First-principles data

According to r2SCAN, NpH2 (neptunium dihydride) in Fm-3m, No. 225 has a ρ_calc of 10.4 g/cm³. In experiments on it, the density is 10.41 g/cm³ (fluorite).

According to r²SCAN+rVV10, La4ON2 in R-3m, No. 166 (remark: elastically unstable) has a ρ_calc of 6.72 g/cm³.

At the r²SCAN+U level, AlCrTiO6 in P42nm, No. 102 shows a ρ_calc of 4.31 g/cm³.

At the r2SCAN level, BaSrTi2O6 in I4mm shows a ρ_calc of 5.55 g/cm³.

According to r²SCAN+U+rVV10, (NH4)2VO(P2O7) in P4bm, No. 100 has a ρ_calc of 2.37 g/cm³.

According to r2SCAN, HfFeSb in P-62m, No. 189 has a ρ_calc of 10.9 g/cm³.

At the r2SCAN level, Y2Ag4Al3 in Fmmm, No. 69 (remark: elastically unstable) shows a ρ_calc of 6.66 g/cm³.

According to r2SCAN, Ca2CuZn3 in Fmmm has a ρ_calc of 4.45 g/cm³.

At the r2SCAN level, La4CoAu in C2/c, No. 15 (remark: elastically unstable) shows a ρ_calc of 7.23 g/cm³.

According to r2SCAN, PdHg in P213, No. 198 (remark: elastically unstable) has a ρ_calc of 14.1 g/cm³. Experiment gives PdHg (potarite, P4/mmm) a density of 15.09 g/cm³ (calculated from cell, X-ray).

At the r²SCAN+rVV10 level, ZrP2S6 in Fdd2, No. 43 (remark: elastically unstable) shows a ρ_calc of 2.41 g/cm³.

At the r²SCAN+rVV10 level, Rb2ZrI4Br2 in I4/mmm shows a ρ_calc of 4.38 g/cm³.

According to r2SCAN, BaTiRuO6 in P312 (remark: elastically unstable) has a ρ_calc of 4.79 g/cm³.

At the r²SCAN+rVV10 level, SrYO in C2/m shows a ρ_calc of 3.29 g/cm³.

At the r2SCAN level, Ba2AgIn4Al3 in P-4m2, No. 115 shows a ρ_calc of 5.75 g/cm³.

According to r2SCAN, BaSrHf2O6 in I-42m, No. 121 has a ρ_calc of 7.96 g/cm³.

According to r2SCAN, BaSr8 in I4/mmm has a ρ_calc of 2.65 g/cm³.

At the r2SCAN level, Y2C3 in I-43d shows a ρ_calc of 5.07 g/cm³. As measured, Y2C3 (I-43d) has a density of 5.09 g/cm³ (Pu2C3 type, X-ray density; prepared at 70 kbar, 1300 C, X-ray diffraction).

According to r²SCAN+rVV10, SrAg2SeS in I4cm, No. 108 has a ρ_calc of 5.47 g/cm³.

According to r²SCAN+rVV10, C6ON2S4F in Cmc21, No. 36 (remark: elastically unstable) has a ρ_calc of 2.28 g/cm³.

At the r2SCAN level, PdGaF5 in Immm shows a ρ_calc of 4.78 g/cm³.

According to r2SCAN, Rb5Tl3O in Cmcm, No. 63 has a ρ_calc of 5.15 g/cm³.

According to r2SCAN, AgGa6Al2 in P-6m2, No. 187 has a ρ_calc of 6.19 g/cm³.

At the r2SCAN level, La2Rh3ZnAs4 in P-4m2, No. 115 shows a ρ_calc of 8.34 g/cm³.

According to r2SCAN, NaY(BH4)4 (sodium yttrium borohydride) in Cmcm, No. 63 has a ρ_calc of 1.23 g/cm³.

At the r²SCAN+rVV10 level, SO2Cl2 (sulfuryl chloride) in Fdd2, No. 43 shows a ρ_calc of 2.16 g/cm³.

At the r2SCAN level, Sr2Pb2GdCu3O8 in P4/mmm shows a ρ_calc of 7.69 g/cm³.

At the r2SCAN level, Y3CoGe7 in Amm2, No. 38 shows a ρ_calc of 6.51 g/cm³.

At the r2SCAN level, Ba3Bi2WO9 in P-3c1, No. 165 shows a ρ_calc of 7.83 g/cm³.

At the r2SCAN level, ordered Ba1.5Sr1.5Ga2 in Amm2, No. 38 shows a ρ_calc of 4.27 g/cm³.

According to r2SCAN, La6CoZn2 in P-62m, No. 189 has a ρ_calc of 6.67 g/cm³.

At the r2SCAN level, ScZr2Fe4Ge4 in Immm, No. 71 shows a ρ_calc of 7.10 g/cm³.